First-principles data

NbMo2 (P4/nmm, No. 129) by LDA -> calculated VBM–CBM gap 0.00 eV
Sc2RuPt (P4/mmm) by HSE06 -> calculated VBM–CBM gap 0.00 eV